Within r²SCAN, the hcp Re(0001)/fcc Rh(111) interface (stack given from the bottom up, maximum strain 1.3%, parallel close-packed rows) (remark: an idealized interface) is found to have a net charge per unit area of the bottom Re from Bader analysis of 3.0 e/nm² and a σ_Bader(Rh, top) of -3.0 e/nm².
Within r²SCAN, the hcp Re(0001) / hcp Ru(0001) junction (listed from the bottom up, strained by up to 1%, close-packed rows parallel) (remark: an idealized interface) is found to have a net charge per unit area of the bottom Re from Bader analysis of 1.7 e/nm² and a σ_Bader(Ru, top) of -1.7 e/nm².